Computed values

Compound	Case	Functional	Remark	Result
α-cristobalite SiO2(101) with 4.9 single silanols per nm²	C atom (in C7H20HfN3; bonded to 3 H and C; one of 2 alike) of the adsorbed product of the step O-Hf(NEtMe)3* + MeNH2 → O-Hf(NHMe)(NEtMe)2* + HNEtMe (earlier: Hf(NEtMe)4 binds at O-H and loses NEtMe as HNEtMe), coverage 0.61 per nm²	HSE06 ΔSCF on r2SCAN+rVV10 geometries	not checked against measurements; the product may have lower forms	C 1s XPS chemical shift with respect to C bonded to 3 H and one C in gaseous tetrakis(ethylmethylamido)hafnium -0.36 eV
amorphous InGaZnO4	Ga atom (bonded to 4 O; to 5 O without the defect; 2.51 Å from the defect) at an O vacancy (charge 0; the missing O was bonded to 3 In and 1 Ga; nearest metals In at 1.5 Å, In at 2.1 Å, Ga at 2.5 Å, In at 2.8 Å and Ga at 3.5 Å)	r²SCAN	such values missed their lab check; a learned potential made the glass	⁷¹Ga quadrupolar coupling constant C_Q 9.9 MHz; asymmetry parameter of the nuclear quadrupole interaction 0.78